compound  space group  method  remark  result
orthorhombic CsAsS3  Immm, no. 71  MS1  -  directional harmonic mean hole mass ⟨1/m_h*⟩⁻¹ 1.635 m_e
monoclinic Pb2HgS3  C2/m, no. 12  r2SCAN meta-GGA  doubtful  directional harmonic mean hole mass ⟨1/m_h*⟩⁻¹ 0.393 m_e
SrSnS2  P21/m  vdW-DF2  -  directional harmonic mean hole mass ⟨1/m_h*⟩⁻¹ 0.221 m_e
rhombohedral Ba3Ca3As4P2  R32, no. 155  HSE12  -  directional harmonic mean hole mass ⟨1/m_h*⟩⁻¹ 0.661 m_e; mixing energy relative to BaCaAs2 and BaCaP2 in the P-6m2 structure 8.467 meV atom⁻¹